- amorphous InGaZnO4 of low density (5.53 g/cm³), Zn atom (bonded to 4 O; 2.99 Å from the defect) at an O vacancy (charge 0; the missing O was bonded to 1 In and 2 Ga; nearest metals Ga at 1.6 Å, In at 1.7 Å, Ga at 2.5 Å, Zn at 3.0 Å and Ga at 3.5 Å): r2SCAN (remark: not checked against measurements; a learned potential made the glass; with the core hole its sign may differ) initial-state zinc 1s core-electron binding energy minus its mean value in the film without defects -0.22 eV, initial-state Zn 1s core-level binding energy shift relative to the same atom in the defect-free structure -0.14 eV
- amorphous In-Ga-Zn oxide (In:Ga:Zn = 4:2:3), Zn atom (bonded to 4 O; to 5 O without the defect; 2.25 Å from the defect) at an O vacancy holding one H (charge +1; as H on metal; the missing O was bonded to 2 In and 2 Zn; nearest metals In at 2.0 Å, Zn at 2.2 Å, In at 2.3 Å, Zn at 2.6 Å and In at 3.4 Å): r2SCAN (remark: not checked against measurements; a learned potential made the glass; without the cell's charged background, about 0.2 eV higher per unit of positive charge; with the core hole its sign may differ) initial-state zinc 1s core-electron binding energy minus its mean value in the film without defects 0.27 eV, initial-state Zn 1s core-level binding energy shift relative to the same atom in the defect-free structure 0.49 eV
- amorphous 3:1:2 indium-gallium-zinc oxide, Zn atom (bonded to 4 O; 3.73 Å from the defect) at an O vacancy holding one H (charge -1; as H on metal; the missing O was bonded to 1 In, 1 Ga and 2 Zn; nearest metals Zn at 1.9 Å, Ga at 1.9 Å, Zn at 2.4 Å, In at 3.2 Å and Ga at 3.4 Å): r2SCAN (remark: not checked against measurements; a learned potential made the glass; it may ionize in a larger cell; metals trap two of the electrons, and in HSE06 such forms are almost never as stable as charge +1; without the cell's charged background, about 0.2 eV higher per unit of positive charge; with the core hole its sign may differ) initial-state zinc 1s core-electron binding energy minus its mean value in the film without defects -0.02 eV, initial-state Zn 1s core-level binding energy shift relative to the same atom in the defect-free structure 0.25 eV